{"compound": "triclinic ZrCu₂NaCl₈", "space_group": "P-1", "method": "r²SCAN+U+rVV10", "saturation magnetic polarisation J_s [T]": 0.041}